Simulation summary

formula, space group, system, theory, E_vac − E_F [eV]
TiHfAsP (11-20) surface, No. 164, 7.2 Å thick film, rev-vdW-DF2, 4.32
Sn2TaS6, No. 12, "2D sheet, 2L", rVV10, 5.74
ZrWO4, I41/amd, "(110) surface, 3.5 Å film", PBEsol, 3.45
Al2AsSb (010) surface, No. 166, 7.6 Å thick film, BEEF-vdW, 4.81